Simulation summary

Task: estimate the r2SCAN+rVV10 with HSE06 band edges result for the NbP(101)/InF3(01-12) interface (remark: this method failed a lab check: a barrier's change between two metals on one substrate).
Answer: n-type Schottky barrier 0.701 eV and p-type Schottky barrier 5.74 eV

Task: estimate the r2SCAN+rVV10 with HSE06 band edges result for P63/mmc Ta2GaC(0001) on P42/mnm ZnF2(100) (remark: this method failed a lab check: a barrier's change between two metals on one substrate).
Answer: n-type Schottky barrier 1.04 eV and p-type Schottky barrier 5.11 eV

Task: estimate the r2SCAN with hybrid band edges result for the a-GaLaO3–GaN interface (remark: a learned potential made the glass; this method failed a lab check: barrier for electrons).
Answer: conduction band discontinuity (GaLaO3 relative to GaN) 1.24 eV

Task: estimate the r2SCAN+rVV10 with HSE06 band edges result for Al(111)/rock salt-structured MgO(110).
Answer: n-type Schottky barrier 2.19 eV

Task: estimate the r2SCAN+rVV10 with HSE06 band edges result for the TiN(100)/K2HgO2(001) interface (remark: this method failed a lab check: a barrier's change between two metals on one substrate).
Answer: n-type Schottky barrier 0.270 eV and p-type Schottky barrier 3.02 eV

Task: estimate the r2SCAN+rVV10 with HSE06 band edges result for R-3m Ti8C5(0001) on P21/c La2Si2O7(001) (remark: this method failed a lab check: a barrier's change between two metals on one substrate).
Answer: n-type Schottky barrier 2.95 eV and p-type Schottky barrier 4.00 eV

Q: What does r2SCAN+rVV10 with HSE06 band edges give for the BaNbO3(110)/AlF3(11-20) interface (remark: this method failed a lab check: a barrier's change between two metals on one substrate)?
A: The n-type Schottky barrier is 2.53 eV and the p-type Schottky barrier is 8.22 eV.

Task: estimate the r2SCAN with HSE06 band edges result for Si(111) with a CaSi overlayer.
Answer: n-type Schottky barrier 0.678 eV and p-type Schottky barrier 0.441 eV

Task: estimate the r2SCAN+rVV10 with HSE06 band edges result for the Zr5Te4(110)/hexagonal GaN(11-20) interface (remark: this method failed a lab check: a barrier's change between two metals on one substrate).
Answer: n-type Schottky barrier 0.992 eV and p-type Schottky barrier 2.21 eV

Q: What does r2SCAN+rVV10 with HSE06 band edges give for Pm-3m TmAu(100) on P42/mnm SnO2(100), fit 2 (remark: this method failed a lab check: a barrier's change between two metals on one substrate; 4f levels left out)?
A: The n-type Schottky barrier is -0.688 eV and the p-type Schottky barrier is 3.54 eV.

Q: What does r2SCAN+rVV10 with HSE06 band edges give for monolayer antimonene on Bi(01-12) (remark: this method failed a lab check: a barrier's change between two contacts, against spectra)?
A: The n-type Schottky barrier is 0.722 eV and the p-type Schottky barrier is 0.747 eV.

Q: What does r2SCAN+rVV10 with HSE06 band edges give for the Pb(110)/monoclinic HfO2(10-1) interface (remark: this method failed a lab check: a barrier's change between two metals on one substrate)?
A: The n-type Schottky barrier is 1.81 eV and the p-type Schottky barrier is 3.85 eV.

Q: What does r2SCAN+rVV10 with HSE06 band edges give for the hexagonal Co(0001)/AlF3(10-11) interface (remark: this method failed a lab check: a barrier's change between two metals on one substrate)?
A: The n-type Schottky barrier is 3.97 eV and the p-type Schottky barrier is 6.78 eV.

Q: What does r2SCAN+rVV10 with HSE06 band edges give for Fm-3m Ag(100) on P42/mnm GeO2(100) (remark: this method failed a lab check: a barrier's change between two metals on one substrate)?
A: The n-type Schottky barrier is -0.367 eV and the p-type Schottky barrier is 4.12 eV.

Q: What does r2SCAN+rVV10 with HSE06 band edges give for the Pt(111)/Nb2O5(100) interface (remark: this method failed a lab check: a barrier's change between two metals on one substrate)?
A: The n-type Schottky barrier is 0.814 eV and the p-type Schottky barrier is 3.29 eV.

Q: What does r2SCAN+rVV10 with HSE06 band edges give for Pm-3m YZn(110) on Fm-3m SrS(100), fit 2 (remark: this method failed a lab check: a barrier's change between two metals on one substrate)?
A: The n-type Schottky barrier is 0.290 eV and the p-type Schottky barrier is 3.13 eV.

Q: What does r2SCAN+rVV10 with HSE06 band edges give for the Zr(0001)/AlN(11-20) interface, lattice match 2 (remark: this method failed a lab check: a barrier's change between two metals on one substrate)?
A: The n-type Schottky barrier is 2.24 eV and the p-type Schottky barrier is 3.40 eV.

Q: What does r2SCAN+rVV10 with HSE06 band edges give for the Y4C5(010)/cubic ZnS(110) interface (remark: this method failed a lab check: a barrier's change between two metals on one substrate)?
A: The n-type Schottky barrier is 1.29 eV and the p-type Schottky barrier is 2.12 eV.

Q: What does r2SCAN+rVV10 with HSE06 band edges give for the RuO2(100)/CaF2(110) interface (remark: this method failed a lab check: a barrier's change between two metals on one substrate)?
A: The n-type Schottky barrier is 4.54 eV and the p-type Schottky barrier is 4.95 eV.

Task: estimate the r2SCAN+rVV10 with HSE06 band edges result for 1L ZrS3 in contact with Pt(110) (remark: the sheet didn't stay whole; this method failed a lab check: a barrier's change between two contacts, against spectra).
Answer: n-type Schottky barrier 0.380 eV and p-type Schottky barrier 1.64 eV

Task: estimate the r2SCAN with HSE06 band edges result for NiGe on In2AsP(001) (remark: this method failed a lab check: a barrier's change between two contacts on one III–V crystal; this method failed a lab check: a barrier's change between two nitrides or other such compounds on Si or Ge).
Answer: n-type Schottky barrier -0.0228 eV and p-type Schottky barrier 0.774 eV

Q: What does r2SCAN with HSE06 band edges give for ZnSe(001) with a Na overlayer (remark: this method failed a lab check: a barrier's change between two contacts on one III–V crystal; this method failed a lab check: a barrier's change between two nitrides or other such compounds on Si or Ge)?
A: The n-type Schottky barrier is 0.00868 eV and the p-type Schottky barrier is 2.28 eV.

Q: What does r2SCAN+rVV10 with HSE06 band edges give for the TaB2(10-12)/ZnF2(100) interface (remark: this method failed a lab check: a barrier's change between two metals on one substrate)?
A: The n-type Schottky barrier is 0.962 eV and the p-type Schottky barrier is 5.19 eV.

Task: estimate the r2SCAN+rVV10 with HSE06 band edges result for the In(101)/Zn2SnO4(010) [spinel (110)] interface (remark: this method failed a lab check: a barrier's change between two metals on one substrate).
Answer: n-type Schottky barrier 0.426 eV and p-type Schottky barrier 2.39 eV

Task: estimate the r2SCAN+rVV10 with HSE06 band edges result for the In(001)/KAs(001) interface (remark: this method failed a lab check: a barrier's change between two metals on one substrate).
Answer: n-type Schottky barrier 0.996 eV and p-type Schottky barrier 0.350 eV

Task: estimate the r2SCAN+rVV10 with HSE06 band edges result for the Pt(111)/hexagonal Si3N4(0001) interface (remark: this method failed a lab check: a barrier's change between two metals on one substrate).
Answer: n-type Schottky barrier 4.65 eV and p-type Schottky barrier 1.14 eV

Experimentally, Fe on GaN has a Schottky barrier for electrons of 0.85 eV (chemically cleaned, air-exposed surface, I-V).
Task: estimate the r2SCAN+rVV10 with HSE06 band edges result for the Fe(110)/cubic GaN(110) interface, lattice match 2 (remark: this method failed a lab check: a barrier's change between two metals on one substrate).
Answer: n-type Schottky barrier 0.698 eV and p-type Schottky barrier 2.31 eV

Task: estimate the r2SCAN+rVV10 with HSE06 band edges result for the Pt(110)/BAs(110) interface (remark: this method failed a lab check: a barrier's change between two metals on one substrate).
Answer: n-type Schottky barrier 1.25 eV and p-type Schottky barrier 0.506 eV

When ZrSi2 on Si is measured, the Schottky barrier for electrons is 0.55 eV (n-type, polycrystalline contact, I-V) and the Schottky barrier for holes is 0.55 eV (p-type Si).
Q: What does r2SCAN with HSE06 band edges give for Si(001) with a ZrSi2 overlayer?
A: The n-type Schottky barrier is 0.330 eV and the p-type Schottky barrier is 0.789 eV.

Q: What does r2SCAN with HSE06 band edges give for ZnS(001) with a Zr5Si3 overlayer (remark: this method failed a lab check: a barrier's change between two contacts on one III–V crystal; this method failed a lab check: a barrier's change between two nitrides or other such compounds on Si or Ge)?
A: The n-type Schottky barrier is 1.19 eV and the p-type Schottky barrier is 2.17 eV.

Q: What does r2SCAN+rVV10 with HSE06 band edges give for the CoB(001)/SnO2(100) interface, lattice match 2 (remark: this method failed a lab check: a barrier's change between two metals on one substrate)?
A: The n-type Schottky barrier is -0.182 eV and the p-type Schottky barrier is 3.04 eV.

Q: What does r2SCAN+rVV10 with HSE06 band edges give for the ZrH2(101)/CdF2(110) interface, lattice match 3 (remark: this method failed a lab check: a barrier's change between two metals on one substrate)?
A: The n-type Schottky barrier is 0.119 eV and the p-type Schottky barrier is 5.11 eV.